{"formula": "inverse spinel dicadmium stannate", "sg": "Imma, #74", "case": "neutral Cd monovacancy (6-fold site), 28-atom supercell", "xc": "GGA-PBEsol", "remark": "doubtful: the moment doesn't fit the electron count, so bands are partly filled on this k-mesh", "net spin moment of the cell [μB]": 1.449, "largest spin moment on one atom [μB]": 0.131}
{"formula": "wurtzite zinc telluride(11-20)", "sg": "P6₃mc, #186", "case": "8.6 Å thick layer", "xc": "BLYP", "electron affinity [eV]": 2.6, "measured": "ZnTe (zincblende, F-43m): electron affinity = 3.53 eV (300 K)"}
{"formula": "ZrSSe", "sg": "P3m1, #156", "case": "2D sheet, 3 monolayers", "xc": "HSE06@PBE", "remark": "doubtful: the k-mesh, or the interpolation on it, may be too coarse", "ionization potential [eV]": 6.1}
{"formula": "rutile titanium(IV) oxide(100)", "case": "6.9 Å thick layer", "xc": "GGA-PBEsol", "mean distance to the nearest neighbour [Å]": 1.867, "distance between the film's outermost nuclei [Å]": 6.457, "shortest distance between two atoms [Å]": 1.840}